| formula | case | functional | remark | result |
|---|---|---|---|---|
| Cu (111), bare | reaction HfCp(NMe2)3 → Hf(C5H5)(NMe2)2* + NMe2* (HfCp(NMe2)3 = (cyclopentadienyl)tris(dimethylamido)hafnium) at a full inhibitor layer of thiophene (bound by thiophene → C4H3S* + ½ H2; 4.7 per nm²), less one molecule per cell,, supercell area 1.48 nm², p_gas = 10 Pa | transition-state theory on rev-vdW-DF2//r2SCAN+rVV10 | not checked against measurements; a surface atom is drawn up, over an unknown barrier; an unconfirmed saddle; the inhibitors move aside, over an unknown barrier; the product can fall back, so it assumes a further step that takes 1 s; with estimated vibrations | log10 of the net turnover frequency in s⁻¹ at 150 °C, neglecting competing reactions -31.8; log10 of the net turnover frequency in s⁻¹ at 250 °C, neglecting competing reactions -29.0; log10 of the net turnover frequency in s⁻¹ at 350 °C, neglecting competing reactions -27.1 |
| amorphous Al2O3 surface bearing 7.2 OH groups per nm² | reaction O-H* + MoF6 → O-MoF5* + HF at a full inhibitor layer of bis(dimethylamino)dimethylsilane (bound by SiMe2(NMe2)2 + H* → SiC4H12N* + C2H7N; 1.8 per nm²), supercell area 1.11 nm², p_gas = 10 Pa | transition-state theory on r2SCAN+rVV10 | not checked against measurements; from a constrained structure, not a true saddle; one patch of a glass that a learned potential made; the slab has a lower form; the top may be a constrained point on the way into the layer; with estimated vibrations | log10 of the net turnover frequency in s⁻¹ at 250 °C, neglecting competing reactions 0.6; log10 of the net turnover frequency in s⁻¹ at 400 °C, neglecting competing reactions 0.3 |
| amorphous HfO2 surface bearing 6.7 OH groups per nm² | reaction Hf(NEtMe)4 → HfC12H32N4(H)* (in which the surface's O-H bond parts, with what it took from the surface in brackets; Hf(NEtMe)4 = tetrakis(ethylmethylamido)hafnium) at a full inhibitor layer of (dimethylamino)trimethylsilane (bound by SiMe3(NMe2) + H* → SiC3H9* + C2H7N; 2.5 per nm²), less one molecule per cell,, supercell area 1.19 nm², p_gas = 10 Pa | transition-state theory on HSE06-D3(BJ)//r2SCAN+rVV10 | not checked against measurements; a product has no bond to the surface, and might desorb; crowded by its periodic images; one patch of a glass that a learned potential made; the product can fall back, so it assumes a further step that takes 1 s; with estimated vibrations | log10 of the net turnover frequency in s⁻¹ at 150 °C, neglecting competing reactions -6.3; log10 of the net turnover frequency in s⁻¹ at 250 °C, neglecting competing reactions -8.6; log10 of the net turnover frequency in s⁻¹ at 350 °C, neglecting competing reactions -10.1 |
| amorphous-like RuO2 layer on Ru(0001) with 3.8 surface OH per nm² (modelling Ru's native oxide) | reaction Ru(EtCp)2 → C14H17Ru* + H* (by C-H scission; Ru(EtCp)2 = bis(ethylcyclopentadienyl)ruthenium) at a full inhibitor layer of butylphosphonic acid (bound by BuPO3H2 + OH* → PC4H10O3* + H2O; 3.8 per nm²), less one molecule per cell,, supercell area 1.57 nm², p_gas = 10 Pa | transition-state theory on r2SCAN+rVV10 | not checked against measurements; a higher saddle may lie on the way; an unconfirmed saddle; one patch of a glass that a learned potential made; the reference layer relaxed to a lower form; with estimated vibrations | log10 of the pre-exponential factor for the reaction from the adsorbed state in s⁻¹ at 250 °C 13.5; decadic logarithm of the rate coefficient in s⁻¹ for reaction out of the adsorbed state at 250 °C -5.3 |
| Co (0001), bare | reaction HfCpCl3 → Hf(C5H5)Cl2* + Cl* (HfCpCl3 = trichloro(cyclopentadienyl)hafnium), supercell area 0.84 nm², p_gas = 10 Pa | transition-state theory on optB88-vdW//r2SCAN+rVV10 | r2SCAN+rVV10 missed its lab check on sticking probabilities | Arrhenius activation energy Ea with the adsorbed state as initial state, T = 250 °C 0.00 eV; decadic logarithm of the rate coefficient in s⁻¹ for reaction out of the adsorbed state at 250 °C 12.4; common logarithm of the rate coefficient for the reverse process (per second) at 250 °C 9.8; lg(rf / s⁻¹) per site, reverse reaction excluded, T = 250 °C 4.1 |
| α-cristobalite SiO2(101) with 4.9 Q³ silanols per nm² | reaction O-[C3H9Si]* + MoCl5 → O-MoCl4* + [C3H9Si]Cl at a full inhibitor layer of (dimethylamino)trimethylsilane (bound by SiMe3(NMe2) + H* → SiC3H9* + C2H7N; 2.5 per nm²), supercell area of 1.63 nm² | optB88-vdW//r2SCAN+rVV10 | not checked against measurements; a higher saddle may lie on the way | ΔE‡ relative to the separated reactants 2.52 eV; energy barrier with respect to the adsorbed state 3.15 eV |
| bare TiN(100) | tris(cyclopentadienyl)lanthanum adsorbed on a full inhibitor layer of aniline (bound by aniline → C6H6N* + ½ H2; 4.5 per nm²), 1.78 nm² cell | transition-state theory on r2SCAN+rVV10 | not checked against measurements; its electronic state is in doubt; with estimated vibrations | activation energy for molecular desorption from the Arrhenius equation at 250 °C 0.71 eV; log₁₀ of the Arrhenius prefactor for desorption of the intact molecule, in s⁻¹, at 250 °C 17.6; log10[k_des,mol (s⁻¹)] at 150 °C 9.1; log10[k_des,mol (s⁻¹)] at 250 °C 10.7; log10[k_des,mol (s⁻¹)] at 350 °C 11.8 |
| clean (001) surface of C54-type TiSi2 | H2O adsorbed on a full inhibitor layer of bis(dimethylamino)dimethylsilane (bound by SiMe2(NMe2)2 → SiC4H12N* + C2H6N*; 1.3 per nm²), supercell area of 1.57 nm² | transition-state theory on optB88-vdW//r2SCAN+rVV10 | r2SCAN+rVV10 missed its lab check on layers' densities and losses; the slab has a lower form | activation energy for molecular desorption from the Arrhenius equation at 250 °C 0.60 eV; log10[k_des,mol (s⁻¹)] at 150 °C 8.5; log10[k_des,mol (s⁻¹)] at 250 °C 9.9; log10[k_des,mol (s⁻¹)] at 350 °C 10.9; log10[k_des,mol (s⁻¹)] at 450 °C 11.5 |